First-principles data

* individual molybdenum adatom on a two-monolayer pseudomorphic niobium film on Ta(110): r2SCAN+rVV10 (remark: the added element's arrangement is assumed) distance to the nearest Nb atom (at the easiest hop's saddle) 2.35 Å, height above the clean surface's outermost atom (at the easiest hop's saddle) 1.73 Å, Bader charge (at the easiest hop's saddle) -0.43 e, magnitude of its Hirshfeld spin moment (at the easiest hop's saddle) 0.00 μB